According to PBEsol, Pb substituting for P (site 1 of 5) in BeP2 (C2/c) (1 in 16) (remark: doubtful) has a substitution energy of 2.47 eV.
According to optB88-vdW, a Ga atom occupying a Sn lattice site (site 1 of 3) in monoclinic Sn3Sb4 (C2/m) (1 out of 18) (remark: doubtful: it includes the strain energy of another functional's geometry) has a substitution energy of -0.10 eV.
At the r2SCAN+rVV10 level, an In atom occupying a Ga lattice site in monoclinic Fe5Ga (C2/m) (1 out of 4) (remark: doubtful: it includes the strain energy of another functional's geometry) shows a substitution energy of 1.15 eV.
According to PET-OMAD-S (machine-learned potential), an Au atom occupying a Mo lattice site (11-fold site) in monoclinic Mo3Al8 (C2/m) (1 out of 9) has a substitution energy of 0.48 eV.
According to PET-MAD-S 1.6 (machine-learned potential), Rh on a lattice site (11-fold site) in omega-titanium (1 out of 36) has a substitution energy of -1.29 eV.
According to r2SCAN, a Cu atom occupying a W lattice site in hexagonal tungsten silicide (1 out of 9) has a substitution energy of 2.86 eV.
According to r2SCAN, Br substituting for S (site 2 of 2) in Cd4S3Se (C2/m) (1 in 12) has a substitution energy of -0.20 eV.
According to PET-OMat-S (machine-learned potential), a Co atom occupying a Mn lattice site in tetragonal dimanganese boride (I4/mcm) (1 out of 16) has a substitution energy of 0.42 eV.
At the LDA level, a Ta atom occupying a Zr lattice site (6-fold site) in monoclinic Sc2Zr3C4 (C2/m) (1 out of 9) (remark: doubtful: it includes the strain energy of another functional's geometry) shows a substitution energy of -0.22 eV.
At the PET-OMat-S (machine-learned potential) level, K substituting for La (next to 2 Ge and 1 In) in La4InGe (P21/m) (1 in 16) shows a substitution energy of 1.40 eV.
According to HSE06, a Mn atom occupying a Mg lattice site in orthorhombic magnesium aluminium oxide (Cmcm) (1 out of 6) (remark: doubtful: two programs disagree under PBEsol) has a substitution energy of 1.97 eV.
At the LDA level, a Ge atom occupying a N lattice site (site 1 of 2) in orthorhombic silver(I) tricyanomethanide (Ima2) (1 out of 12) (remark: doubtful: it includes the strain energy of another functional's geometry) shows a substitution energy of 2.95 eV.